Relaxed structures from a DFT study of P on In's site near the interface of pseudomorphic In0.5Ga0.5As on InP(001)

They can include metastable forms and reference structures, such as a clean host or a free molecule. Learned potentials proposed many of the starting structures, and made any amorphous part.

A periodic cell (As56Ga24In71P41), relaxed in r2SCAN:
192
Lattice="11.8138 0 0 0 11.8138 0 0 0 35.5036" pbc="T T T"
As 4.363 1.56 0.76
As 10.266 1.556 0.754
As 1.522 4.327 0.758
As 7.427 4.325 0.758
As 4.362 7.465 0.755
As 10.27 7.467 0.76
As 1.52 10.232 0.758
As 7.427 10.232 0.758
Ga 2.947 2.948 2.234
Ga 8.853 2.946 2.231
In 5.9 5.902 2.197
In 11.808 5.902 2.199
Ga 2.946 8.854 2.232
Ga 8.853 8.855 2.234
In 5.901 11.808 2.199
In 11.806 11.809 2.197
As 1.596 1.455 3.683
As 7.504 1.455 3.683
As 4.3 4.444 3.683
As 10.206 4.442 3.681
As 1.597 7.362 3.684
As 7.503 7.362 3.683
As 4.299 10.349 3.682
As 10.206 10.351 3.683
In 0 2.955 5.135
In 5.907 2.954 5.136
In -0.001 8.861 5.135
In 5.906 8.861 5.136
Ga 2.953 0 5.162
Ga 8.86 0 5.162
Ga 2.953 5.907 5.163
Ga 8.86 5.907 5.162
As 4.32 1.479 6.618
As 10.226 1.48 6.617
As 1.589 4.431 6.619
As 7.496 4.431 6.618
As 4.319 7.386 6.618
As 10.226 7.387 6.618
As 1.589 10.338 6.618
As 7.496 10.339 6.618
In 0.006 0.008 8.094
In 5.915 0.008 8.096
Ga 2.959 2.96 8.078
Ga 8.866 2.96 8.077
In 0.006 5.915 8.095
In 5.912 5.914 8.094
Ga 2.958 8.866 8.078
Ga 8.865 8.868 8.078
As 1.603 1.492 9.553
As 7.513 1.494 9.556
As 4.318 4.431 9.555
As 10.225 4.431 9.553
As 1.603 7.399 9.556
As 7.509 7.4 9.553
As 4.318 10.336 9.553
As 10.225 10.34 9.555
Ga 2.966 0.012 11.01
Ga 8.877 0.017 11.017
In 0.012 2.967 11.03
In 5.92 2.967 11.032
Ga 2.965 5.919 11.015
Ga 8.871 5.92 11.01
In 0.012 8.876 11.031
In 5.917 8.873 11.032
As 4.331 1.473 12.487
As 10.245 1.48 12.501
As 1.601 4.458 12.491
As 7.509 4.463 12.49
As 4.331 7.38 12.494
As 10.236 7.382 12.486
As 1.603 10.368 12.49
As 7.509 10.368 12.486
Ga 2.973 2.969 13.926
Ga 8.881 2.984 13.933
Ga 2.967 8.878 13.93
Ga 8.876 8.88 13.922
In 0.032 0.024 13.998
In 5.925 0.018 13.986
In 0.016 5.927 13.986
In 5.926 5.923 13.994
As 1.643 1.528 15.439
As 7.526 1.533 15.415
As 4.322 4.412 15.426
As 10.229 4.437 15.437
As 1.616 7.433 15.425
As 7.526 7.442 15.425
As 4.328 10.321 15.424
As 10.233 10.323 15.414
Ga 8.891 0.031 16.833
Ga 3.009 0.024 16.875
In 0.028 2.983 16.919
In 5.932 2.975 16.928
Ga 2.97 5.924 16.854
Ga 8.884 5.962 16.874
In 0.019 8.886 16.926
In 5.913 8.867 16.934
As 10.297 1.399 18.321
As 7.46 4.573 18.338
As 1.583 10.448 18.337
As 7.47 10.462 18.32
As 4.441 1.387 18.39
As 1.564 4.555 18.352
As 4.372 7.291 18.359
As 10.279 7.361 18.389
In 0.043 0.031 19.923
In 2.989 2.972 19.9
In 8.891 2.995 19.871
In 2.974 8.879 19.922
In 0.016 5.945 19.95
In 5.925 5.928 19.972
In 8.815 8.924 19.958
In 5.97 11.77 20.008
P 1.503 1.522 21.39
P 4.489 4.382 21.419
P 10.363 4.439 21.389
P 7.359 7.441 21.437
P 1.443 7.461 21.419
P 4.47 10.296 21.437
P 7.553 1.446 21.477
P 10.287 10.495 21.481
P 9.621 0.759 22.092
In 2.976 0.014 22.84
In 2.963 5.918 22.847
In 8.873 5.929 22.84
In 0.024 2.979 22.884
In 5.933 2.903 22.963
In 5.978 8.933 23.024
In 11.762 8.889 22.964
P 10.237 1.379 24.164
P 7.542 10.5 24.211
P 1.492 4.45 24.348
P 7.386 4.46 24.337
P 4.424 7.377 24.343
P 1.504 10.343 24.338
P 4.434 1.427 24.383
P 10.287 7.387 24.382
In 2.941 2.929 25.816
In 8.773 2.885 25.773
In 5.875 5.898 25.833
In 11.788 5.896 25.817
In 2.944 8.83 25.833
In 8.725 8.913 25.767
In 5.957 11.68 25.768
In 11.744 11.73 25.772
P 1.402 1.447 27.23
P 10.306 4.358 27.23
P 7.338 1.425 27.283
P 4.409 4.405 27.297
P 1.448 7.362 27.297
P 7.36 7.365 27.294
P 4.412 10.316 27.294
P 10.286 10.296 27.282
In 8.839 5.86 28.732
In 2.904 11.794 28.731
In 5.887 2.921 28.763
In 11.784 2.925 28.75
In 2.932 5.887 28.772
In 5.88 8.834 28.771
In 11.78 8.843 28.762
In 8.846 11.801 28.764
P 4.383 1.457 30.222
P 10.313 1.467 30.245
P 1.453 4.394 30.23
P 7.371 4.396 30.235
P 10.303 7.352 30.221
P 1.454 10.312 30.235
P 7.37 10.311 30.236
P 4.401 7.369 30.251
In 2.932 2.933 31.733
In 8.842 2.937 31.741
In 5.893 5.885 31.697
In 11.792 5.886 31.692
In 2.931 8.848 31.737
In 8.84 8.833 31.726
In 5.879 11.795 31.685
In 11.796 11.796 31.701
P 1.453 1.437 33.2
P 7.353 1.434 33.191
P 4.417 4.433 33.192
P 10.326 4.438 33.199
P 1.449 7.343 33.193
P 7.361 7.342 33.197
P 4.417 10.346 33.196
P 10.323 10.336 33.19
In 5.894 8.848 34.649
In 5.892 2.94 34.651
In 11.801 2.942 34.654
In 2.94 5.894 34.699
In 8.848 5.896 34.706
In 11.799 8.847 34.65
In 2.941 11.803 34.706
In 8.843 11.798 34.696

A periodic cell (As56Ga24In71P41, charge +2), relaxed in r2SCAN:
192
Lattice="11.8138 0 0 0 11.8138 0 0 0 35.5036" pbc="T T T"
As 4.387 1.565 0.76
As 10.295 1.561 0.754
As 1.546 4.333 0.755
As 7.45 4.33 0.76
As 4.385 7.469 0.756
As 10.294 7.472 0.759
As 1.545 10.239 0.759
As 7.453 10.239 0.752
Ga 2.959 2.947 2.236
Ga 8.867 2.943 2.233
In 0.007 5.897 2.201
In 5.911 5.897 2.201
Ga 2.96 8.851 2.235
Ga 8.866 8.854 2.234
In 0.006 11.805 2.202
In 5.914 11.803 2.2
As 1.602 1.456 3.682
As 7.51 1.453 3.681
As 4.304 4.443 3.683
As 10.211 4.441 3.682
As 1.603 7.362 3.682
As 7.509 7.362 3.68
As 4.304 10.349 3.682
As 10.211 10.35 3.682
In 5.902 2.945 5.131
In 11.808 2.944 5.134
In 5.901 8.85 5.133
In 11.808 8.852 5.133
Ga 2.948 5.901 5.161
Ga 8.854 5.9 5.16
Ga 2.947 11.808 5.161
Ga 8.855 11.807 5.16
As 4.307 1.476 6.616
As 10.213 1.473 6.618
As 1.577 4.426 6.615
As 7.483 4.424 6.617
As 4.306 7.381 6.619
As 10.212 7.383 6.616
As 1.574 10.333 6.618
As 7.483 10.332 6.614
Ga 8.843 2.947 8.072
Ga 2.937 2.951 8.071
In 5.888 5.898 8.089
In 11.797 5.901 8.084
Ga 2.934 8.855 8.072
Ga 8.84 8.856 8.071
In 5.889 11.806 8.084
In 11.794 11.807 8.092
As 10.196 4.422 9.549
As 4.287 10.33 9.549
As 1.575 1.485 9.551
As 7.477 1.478 9.553
As 4.285 4.423 9.558
As 1.571 7.388 9.554
As 7.478 7.389 9.551
As 10.186 10.329 9.558
In 5.877 2.945 11.02
In 11.791 2.956 11.017
Ga 2.921 5.905 11.009
Ga 8.833 5.902 10.996
In 5.873 8.855 11.016
In 11.779 8.853 11.018
Ga 2.926 11.812 10.999
Ga 8.822 11.808 11.011
As 4.279 1.462 12.493
As 10.192 1.47 12.48
As 1.552 4.448 12.501
As 7.463 4.445 12.48
As 4.277 7.377 12.493
As 10.189 7.361 12.488
As 7.446 10.344 12.502
As 1.55 10.356 12.478
Ga 2.915 2.951 13.923
Ga 8.829 2.961 13.905
Ga 8.812 8.839 13.912
Ga 2.896 8.864 13.913
In 11.777 0.008 13.961
In 5.865 5.901 13.962
In 11.773 5.911 13.992
In 5.848 11.805 13.989
As 1.542 1.515 15.432
As 7.483 1.506 15.4
As 4.264 4.405 15.42
As 10.169 4.4 15.441
As 1.548 7.438 15.439
As 7.463 7.389 15.434
As 4.202 10.323 15.443
As 10.18 10.292 15.393
Ga 2.908 5.919 16.831
Ga 8.843 11.802 16.788
Ga 2.832 0.003 16.893
In 5.887 2.956 16.88
In 11.778 2.967 16.938
Ga 8.807 5.882 16.876
In 5.813 8.836 16.864
In 11.762 8.896 16.934
As 10.225 1.346 18.345
As 4.308 1.409 18.294
As 7.337 10.496 18.258
As 7.418 4.468 18.394
As 1.486 4.584 18.352
As 4.305 7.285 18.352
As 10.221 7.314 18.374
As 1.385 10.478 18.466
In 8.495 8.74 19.722
In 2.974 3.03 19.835
In 5.779 0 19.892
In 8.842 2.864 19.944
In 5.852 5.878 19.922
In 2.864 8.856 19.886
In 11.758 5.936 19.983
In 11.747 0.196 20.12
P 1.597 1.58 21.404
P 10.354 4.34 21.404
P 4.435 4.404 21.417
P 7.32 7.347 21.434
P 1.341 7.512 21.446
P 4.399 10.271 21.366
P 7.359 1.279 21.474
P 8.292 11.155 22.182
P 10.399 11.466 22.554
In 3.004 -0.001 22.84
In 8.897 5.871 22.819
In 2.918 5.957 22.835
In 5.903 2.921 22.927
In 0.123 2.992 22.895
In 5.833 8.822 22.887
In 11.806 9.015 23.094
P 10.548 1.238 24.138
P 7.408 10.434 24.122
P 7.446 4.388 24.306
P 10.319 7.383 24.318
P 4.407 1.485 24.359
P 1.517 4.483 24.369
P 4.451 7.316 24.358
P 1.64 10.352 24.427
In 8.886 2.827 25.717
In 8.899 8.932 25.747
In 5.933 0.042 25.777
In 0.015 5.927 25.829
In 5.972 5.868 25.823
In 2.978 2.992 25.852
In 3.044 8.796 25.883
In 0.151 11.807 25.887
P 10.365 4.342 27.191
P 7.431 7.424 27.217
P 7.442 1.433 27.262
P 1.547 1.505 27.337
P 4.488 4.432 27.302
P 1.5 7.367 27.308
P 4.528 10.327 27.267
P 10.386 10.348 27.257
In 8.896 5.883 28.694
In 5.962 2.94 28.768
In 0.023 2.955 28.789
In 2.989 5.895 28.795
In 5.968 8.845 28.781
In 0.021 8.855 28.777
In 3.031 11.797 28.777
In 8.913 11.787 28.784
P 4.486 1.473 30.238
P 10.36 1.479 30.241
P 1.511 4.414 30.245
P 7.437 4.428 30.207
P 4.463 7.391 30.235
P 10.354 7.354 30.202
P 1.522 10.325 30.22
P 7.437 10.314 30.245
In 2.988 2.936 31.744
In 8.888 2.955 31.745
In 0.024 5.9 31.707
In 5.941 5.895 31.697
In 8.897 8.826 31.742
In 2.981 8.855 31.746
In 0.037 11.804 31.703
In 5.95 11.797 31.718
P 1.5 1.444 33.194
P 7.408 1.453 33.195
P 4.465 4.445 33.186
P 10.367 4.449 33.197
P 7.403 7.346 33.194
P 1.494 7.356 33.19
P 10.373 10.343 33.181
P 4.461 10.353 33.195
In 0.021 2.942 34.656
In 5.925 2.943 34.659
In 2.974 5.896 34.704
In 8.879 5.895 34.717
In 0.021 8.85 34.66
In 5.926 8.846 34.657
In 2.975 11.803 34.715
In 8.887 11.799 34.702

A periodic cell (As56Ga24In71P41, charge +1, net moment 1 μB), relaxed in r2SCAN:
192
Lattice="11.8138 0 0 0 11.8138 0 0 0 35.5036" pbc="T T T"
As 4.367 1.579 0.763
As 10.27 1.578 0.761
As 1.526 4.344 0.761
As 7.432 4.343 0.763
As 4.366 7.485 0.76
As 10.275 7.485 0.763
As 1.526 10.249 0.764
As 7.434 10.254 0.761
In 5.901 0.007 2.201
In 11.805 0.006 2.199
Ga 2.947 2.96 2.237
Ga 8.853 2.959 2.238
In 5.9 5.914 2.2
In 11.808 5.913 2.201
Ga 2.948 8.865 2.238
Ga 8.855 8.869 2.236
As 1.598 1.461 3.683
As 7.506 1.461 3.686
As 4.301 4.453 3.685
As 10.208 4.452 3.684
As 1.599 7.368 3.685
As 7.506 7.369 3.683
As 4.301 10.359 3.684
As 10.208 10.36 3.686
In 5.904 2.957 5.135
In 11.811 2.956 5.135
In 5.904 8.863 5.135
In 11.811 8.863 5.135
Ga 2.951 0.002 5.165
Ga 8.858 0.003 5.167
Ga 2.951 5.909 5.167
Ga 8.858 5.909 5.165
As 4.32 1.479 6.618
As 10.226 1.479 6.619
As 1.588 4.427 6.618
As 7.496 4.427 6.618
As 4.319 7.387 6.618
As 10.226 7.386 6.618
As 1.589 10.334 6.618
As 7.496 10.334 6.619
In 5.909 0 8.095
Ga 2.955 2.952 8.08
Ga 8.862 2.951 8.082
In 0.001 5.906 8.094
In 5.907 5.906 8.093
Ga 2.955 8.859 8.081
Ga 8.862 8.858 8.081
In 0 11.812 8.094
As 1.6 1.478 9.551
As 7.51 1.476 9.556
As 4.314 4.421 9.552
As 10.222 4.42 9.553
As 1.601 7.385 9.554
As 7.507 7.384 9.551
As 4.316 10.328 9.553
As 10.223 10.326 9.553
In 0.005 2.947 11.029
In 5.911 2.949 11.028
Ga 2.958 5.901 11.018
Ga 8.864 5.902 11.015
In 0.005 8.855 11.032
In 5.913 8.855 11.029
Ga 2.958 11.81 11.015
Ga 8.869 11.805 11.022
As 4.327 1.455 12.486
As 10.24 1.452 12.492
As 1.597 4.432 12.49
As 7.503 4.436 12.486
As 4.33 7.361 12.489
As 10.233 7.36 12.488
As 1.598 10.344 12.487
As 7.504 10.336 12.492
Ga 2.964 2.942 13.934
Ga 8.869 2.943 13.928
Ga 8.871 8.845 13.94
Ga 2.966 8.855 13.93
In 0.004 5.894 13.989
In 5.918 5.898 13.991
In 0.017 11.804 13.999
In 5.915 11.804 13.986
As 1.633 1.489 15.436
As 7.515 1.5 15.416
As 4.321 4.384 15.424
As 10.222 4.378 15.423
As 1.615 7.401 15.409
As 7.527 7.386 15.434
As 4.324 10.295 15.425
As 10.22 10.299 15.422
In 0.009 2.929 16.927
In 5.921 2.94 16.935
Ga 2.964 5.896 16.851
Ga 8.875 5.871 16.884
In 0.015 8.846 16.918
In 5.931 8.851 16.928
Ga 2.99 11.799 16.887
Ga 8.863 11.811 16.861
As 10.315 1.324 18.346
As 1.557 4.508 18.328
As 4.389 7.266 18.328
As 10.29 7.269 18.332
As 1.551 10.423 18.336
As 7.499 10.396 18.347
As 4.427 1.355 18.391
As 7.472 4.469 18.39
In 2.955 2.933 19.905
In 8.936 2.888 19.94
In 0.023 5.9 19.936
In 2.961 8.838 19.884
In 5.925 5.903 19.956
In 8.991 8.904 19.957
In 5.975 11.741 19.993
In 11.764 11.683 20.011
P 1.446 1.467 21.361
P 4.425 4.417 21.386
P 10.334 4.436 21.397
P 1.477 7.401 21.385
P 7.407 7.427 21.362
P 4.409 10.324 21.396
P 10.216 10.431 21.527
P 7.457 1.42 21.559
In 11.769 2.915 22.833
In 5.947 8.906 22.832
In 11.762 8.909 22.786
In 2.927 0.022 22.87
In 5.878 2.981 22.915
In 2.946 5.915 22.859
In 8.837 5.933 22.871
P 8.086 0.778 23.631
P 10.158 1.396 24.266
P 1.43 4.416 24.324
P 4.447 7.43 24.324
P 10.352 7.399 24.309
P 1.456 10.325 24.308
P 7.468 10.518 24.263
P 4.397 1.485 24.354
P 7.371 4.465 24.354
In 5.875 0.023 25.849
In 2.918 2.969 25.82
In 5.891 5.943 25.821
In 11.799 5.923 25.809
In 2.936 8.876 25.808
In 8.919 8.912 25.772
In 11.761 11.757 25.772
In 8.835 2.989 25.852
P 1.396 1.484 27.239
P 7.375 7.463 27.24
P 7.358 1.5 27.315
P 4.409 4.453 27.28
P 10.326 4.467 27.299
P 1.466 7.394 27.281
P 4.396 10.35 27.297
P 10.318 10.358 27.32
In 2.9 0.026 28.746
In 8.835 5.962 28.747
In 8.83 0.03 28.794
In 5.878 2.982 28.779
In 11.788 2.971 28.77
In 2.938 5.923 28.773
In 5.889 8.886 28.77
In 11.809 8.865 28.775
P 4.385 1.5 30.228
P 1.467 4.433 30.24
P 7.374 4.461 30.228
P 4.414 7.408 30.24
P 10.314 7.411 30.245
P 1.465 10.347 30.244
P 10.317 1.504 30.254
P 7.369 10.344 30.254
In 5.877 0.02 31.696
In 11.798 0.014 31.71
In 2.934 2.967 31.747
In 8.841 2.984 31.738
In 5.893 5.926 31.706
In 11.796 5.918 31.701
In 2.943 8.878 31.742
In 8.846 8.876 31.751
P 1.458 1.464 33.206
P 7.358 1.473 33.188
P 4.424 4.466 33.199
P 10.33 4.468 33.203
P 1.459 7.372 33.194
P 7.366 7.372 33.206
P 4.423 10.375 33.203
P 10.331 10.373 33.206
In 2.942 0.011 34.714
In 8.843 0.018 34.702
In 5.894 2.966 34.656
In 11.8 2.965 34.657
In 2.941 5.919 34.706
In 8.849 5.919 34.714
In 5.896 8.874 34.657
In 11.805 8.87 34.656

A periodic cell (As56Ga24In71P41, charge -2), relaxed in r2SCAN:
192
Lattice="11.8138 0 0 0 11.8138 0 0 0 35.5036" pbc="T T T"
As 4.386 1.578 0.761
As 10.293 1.578 0.762
As 1.544 4.345 0.759
As 7.451 4.345 0.763
As 4.385 7.484 0.761
As 10.293 7.484 0.761
As 1.544 10.252 0.762
As 7.454 10.253 0.759
In 0.006 0.003 2.2
In 5.915 0.003 2.198
Ga 2.96 2.958 2.234
Ga 8.868 2.957 2.234
In 0.007 5.909 2.199
In 5.912 5.91 2.2
Ga 2.961 8.864 2.234
Ga 8.868 8.865 2.234
As 1.605 1.464 3.684
As 7.513 1.463 3.685
As 10.216 4.449 3.684
As 4.308 4.451 3.687
As 1.607 7.369 3.685
As 7.513 7.37 3.683
As 4.309 10.357 3.683
As 10.215 10.357 3.686
In 0 2.953 5.14
In 5.907 2.953 5.14
In 0 8.859 5.14
In 5.908 8.861 5.139
Ga 2.954 0.001 5.162
Ga 8.861 0.001 5.166
Ga 2.954 5.908 5.167
Ga 8.861 5.908 5.161
As 4.314 1.475 6.616
As 10.223 1.476 6.62
As 1.585 4.431 6.619
As 7.492 4.432 6.616
As 4.317 7.384 6.62
As 10.223 7.38 6.616
As 1.586 10.339 6.616
As 7.492 10.338 6.619
Ga 2.948 2.951 8.08
Ga 8.854 2.954 8.081
In 5.902 5.904 8.102
In 11.807 5.904 8.101
Ga 2.948 8.862 8.081
Ga 8.857 8.856 8.078
In 5.899 11.811 8.099
In 11.808 11.81 8.103
As 7.49 1.487 9.549
As 1.588 1.484 9.555
As 4.302 4.417 9.552
As 10.209 4.419 9.556
As 1.587 7.393 9.55
As 7.497 7.39 9.555
As 4.303 10.326 9.557
As 10.209 10.32 9.552
In 5.892 2.948 11.043
In 11.8 2.946 11.043
Ga 2.942 5.904 11.011
Ga 8.849 5.903 11.021
In 5.896 8.853 11.042
In 11.803 8.853 11.042
Ga 2.942 11.81 11.021
Ga 8.845 11.808 11.004
As 10.206 1.441 12.477
As 4.301 1.455 12.496
As 1.574 4.448 12.485
As 7.48 4.443 12.49
As 4.303 7.356 12.486
As 10.213 7.359 12.494
As 1.576 10.349 12.492
As 7.476 10.359 12.485
Ga 8.844 2.933 13.923
Ga 2.929 2.952 13.937
Ga 2.943 8.852 13.934
Ga 8.843 8.864 13.928
In 5.89 5.901 14.001
In 11.797 5.894 14.007
In 5.884 11.805 14.011
In 11.793 11.807 13.997
As 1.565 1.514 15.421
As 7.49 1.503 15.429
As 4.29 4.386 15.427
As 10.195 4.363 15.411
As 1.585 7.415 15.425
As 7.488 7.425 15.411
As 4.272 10.297 15.434
As 10.198 10.294 15.428
Ga 8.841 5.888 16.823
Ga 2.905 0.001 16.867
Ga 2.935 5.9 16.861
In 5.899 8.87 16.942
Ga 8.844 11.805 16.871
In 5.872 2.926 16.956
In 11.781 2.936 16.963
In 11.791 8.844 16.953
As 1.527 4.521 18.349
As 7.433 4.525 18.32
As 10.243 7.237 18.319
As 4.346 7.287 18.339
As 4.338 1.331 18.354
As 10.231 1.367 18.386
As 7.443 10.437 18.363
As 1.475 10.454 18.375
In 2.933 2.923 19.909
In 5.887 5.885 19.939
In 8.857 8.829 19.91
In 2.933 8.878 19.899
In 5.941 0.021 20.012
In 8.809 2.967 19.951
In 11.794 5.902 19.962
In 11.732 11.794 20.054
P 1.435 1.506 21.432
P 7.342 1.54 21.448
P 4.397 4.418 21.39
P 10.357 4.389 21.422
P 1.458 7.417 21.392
P 7.363 7.37 21.387
P 4.428 10.313 21.398
P 10.27 10.226 21.484
P 8.363 11.246 22.283
In 2.928 5.911 22.843
In 2.95 0.002 22.855
In 5.91 3.021 22.89
In 8.862 5.897 22.854
In 5.91 8.846 22.88
In 0.039 8.867 22.934
In 11.731 2.879 23.003
P 10.178 1.316 24.232
P 7.484 10.347 24.203
P 4.443 1.488 24.331
P 1.48 4.424 24.345
P 4.413 7.365 24.349
P 7.417 4.445 24.384
P 10.357 7.36 24.354
P 1.49 10.379 24.389
In 6.025 0.042 25.725
In 11.772 0.123 25.763
In 8.981 2.914 25.757
In 2.973 2.964 25.816
In 0.029 5.901 25.831
In 5.933 5.932 25.818
In 2.985 8.887 25.82
In 8.923 8.914 25.784
P 4.516 10.378 27.239
P 1.504 1.488 27.304
P 7.432 1.508 27.278
P 4.458 4.445 27.297
P 10.357 4.442 27.311
P 1.504 7.402 27.299
P 7.42 7.43 27.272
P 10.387 10.373 27.289
In 3.012 0.012 28.728
In 8.881 0.01 28.747
In 5.942 2.962 28.748
In 8.883 5.938 28.749
In 5.938 8.889 28.744
In 0.03 2.969 28.761
In 2.978 5.92 28.764
In 0.026 8.886 28.758
P 4.457 1.498 30.244
P 10.354 1.495 30.243
P 7.415 4.442 30.239
P 4.456 7.414 30.237
P 10.356 7.413 30.248
P 1.528 10.35 30.231
P 7.413 10.346 30.249
P 1.507 4.439 30.256
In 0.03 0.01 31.682
In 5.93 0.013 31.697
In 2.979 2.962 31.732
In 8.881 2.965 31.728
In 0.017 5.922 31.696
In 5.928 5.92 31.689
In 2.977 8.873 31.73
In 8.882 8.876 31.736
P 1.49 1.463 33.2
P 7.398 1.467 33.203
P 4.456 4.466 33.2
P 10.36 4.465 33.202
P 1.49 7.374 33.202
P 7.395 7.372 33.202
P 4.455 10.372 33.203
P 10.368 10.374 33.199
In 0.014 2.96 34.648
In 2.967 0.007 34.703
In 8.88 0.009 34.699
In 5.922 2.963 34.65
In 2.968 5.915 34.701
In 8.873 5.914 34.703
In 0.015 8.869 34.65
In 5.922 8.868 34.651

A periodic cell (As56Ga24In71P41), relaxed in r2SCAN:
192
Lattice="11.8138 0 0 0 11.8138 0 0 0 35.5036" pbc="T T T"
As 4.363 1.583 0.764
As 10.266 1.582 0.761
As 1.521 4.35 0.761
As 7.427 4.349 0.764
As 4.362 7.489 0.761
As 10.271 7.49 0.764
As 1.521 10.255 0.765
As 7.429 10.26 0.761
In 5.897 0.012 2.205
In 11.801 0.011 2.203
Ga 2.943 2.964 2.239
Ga 8.849 2.963 2.239
In 5.896 5.919 2.204
In 11.804 5.917 2.205
Ga 2.944 8.869 2.239
Ga 8.851 8.872 2.238
As 1.597 1.464 3.685
As 7.505 1.464 3.687
As 4.3 4.452 3.686
As 10.207 4.451 3.685
As 1.599 7.37 3.686
As 7.505 7.372 3.685
As 4.301 10.358 3.685
As 10.207 10.359 3.687
In 5.903 2.957 5.14
In 11.81 2.956 5.14
In 5.904 8.864 5.14
In 11.811 8.863 5.139
Ga 2.951 0.002 5.165
Ga 8.857 0.002 5.167
Ga 2.951 5.909 5.167
Ga 8.858 5.908 5.165
As 4.322 1.473 6.618
As 10.228 1.473 6.62
As 1.591 4.426 6.619
As 7.499 4.425 6.619
As 4.322 7.381 6.619
As 10.229 7.378 6.617
As 1.593 10.332 6.618
As 7.498 10.333 6.62
Ga 2.958 2.946 8.077
Ga 8.865 2.946 8.081
In 0.004 5.902 8.098
In 5.912 5.902 8.096
Ga 2.959 8.854 8.08
Ga 8.866 8.852 8.076
In 0.006 11.808 8.095
In 5.912 11.81 8.098
As 4.321 4.41 9.549
As 10.233 10.312 9.548
As 1.607 1.473 9.552
As 7.516 1.471 9.557
As 10.228 4.41 9.554
As 1.607 7.38 9.554
As 7.515 7.38 9.552
As 4.321 10.318 9.554
In 0.011 2.939 11.031
In 5.916 2.942 11.03
Ga 2.966 5.891 11.01
Ga 8.871 5.893 11.013
In 0.012 8.846 11.036
In 5.921 8.848 11.03
Ga 2.965 11.801 11.012
Ga 8.88 11.791 11.008
As 4.333 1.443 12.487
As 10.249 1.429 12.484
As 1.607 4.426 12.486
As 7.511 4.428 12.487
As 4.338 7.346 12.483
As 10.242 7.346 12.49
As 1.607 10.336 12.49
As 7.522 10.328 12.485
Ga 2.969 2.933 13.928
Ga 8.877 2.919 13.91
Ga 2.979 8.839 13.92
Ga 8.881 8.833 13.935
In 0.017 5.881 13.989
In 5.926 5.89 13.991
In 0.026 11.793 14.001
In 5.936 11.796 13.975
As 1.64 1.483 15.438
As 7.523 1.493 15.419
As 10.237 4.341 15.402
As 4.328 4.373 15.422
As 1.627 7.392 15.409
As 7.537 7.379 15.436
As 4.353 10.275 15.404
As 10.227 10.287 15.429
Ga 8.886 5.828 16.842
Ga 2.974 5.883 16.843
Ga 3.026 11.785 16.847
In 0.011 2.911 16.936
In 5.925 2.933 16.936
In 0.028 8.834 16.916
In 5.945 8.846 16.932
Ga 8.871 11.801 16.857
As 1.567 4.494 18.33
As 10.303 7.21 18.287
As 4.398 7.256 18.328
As 1.6 10.414 18.299
As 4.427 1.344 18.387
As 10.29 1.331 18.368
As 7.478 4.468 18.387
As 7.491 10.414 18.365
In 2.96 2.92 19.902
In 0.028 5.881 19.929
In 2.979 8.835 19.876
In 8.963 8.813 19.862
In 0.025 11.705 19.932
In 8.888 2.879 19.97
In 5.931 5.894 19.953
In 5.987 11.786 20.018
P 10.416 10.211 21.34
P 1.434 1.477 21.38
P 4.45 4.388 21.389
P 10.331 4.426 21.403
P 1.525 7.355 21.373
P 7.396 7.433 21.375
P 4.42 10.329 21.4
P 7.421 1.457 21.636
In 2.979 5.886 22.846
In 0.035 8.82 22.812
In 2.924 0.014 22.855
P 8.784 0.098 22.921
In 11.739 2.905 22.869
In 8.845 5.936 22.856
In 5.963 8.939 22.861
In 5.869 2.99 22.958
P 10.082 1.43 24.297
P 1.421 4.429 24.323
P 4.439 7.444 24.321
P 10.327 7.415 24.323
P 1.438 10.35 24.32
P 7.447 10.6 24.281
P 4.362 1.502 24.365
P 7.354 4.5 24.366
In 5.862 0.082 25.847
In 2.891 2.99 25.832
In 11.782 5.932 25.808
In 5.872 5.974 25.832
In 2.929 8.896 25.803
In 8.876 8.96 25.752
In 11.717 11.804 25.756
In 8.78 3.012 25.857
P 1.382 1.49 27.246
P 7.372 7.482 27.244
P 7.34 1.521 27.337
P 4.396 4.47 27.287
P 10.309 4.467 27.295
P 1.455 7.409 27.277
P 4.402 10.371 27.286
P 10.306 10.373 27.312
In 2.893 0.034 28.739
In 8.828 5.975 28.743
In 8.827 0.035 28.793
In 5.857 3.005 28.794
In 11.774 2.979 28.769
In 2.923 5.94 28.773
In 5.883 8.903 28.766
In 11.797 8.88 28.767
P 4.371 1.51 30.233
P 1.453 4.445 30.24
P 7.367 4.479 30.233
P 4.405 7.424 30.239
P 10.306 7.424 30.244
P 1.456 10.358 30.241
P 10.304 1.516 30.257
P 7.359 10.358 30.257
In 5.866 0.033 31.699
In 11.789 0.024 31.709
In 2.921 2.98 31.748
In 8.829 2.996 31.74
In 5.882 5.941 31.707
In 11.786 5.93 31.701
In 2.932 8.889 31.741
In 8.837 8.888 31.751
P 1.448 1.473 33.207
P 7.35 1.483 33.192
P 4.415 4.476 33.198
P 10.322 4.478 33.204
P 1.451 7.382 33.195
P 7.359 7.384 33.207
P 4.414 10.384 33.204
P 10.324 10.382 33.206
In 2.933 0.02 34.715
In 8.835 0.026 34.704
In 5.885 2.977 34.658
In 11.792 2.974 34.66
In 2.933 5.928 34.708
In 8.841 5.928 34.715
In 5.888 8.884 34.66
In 11.797 8.878 34.658
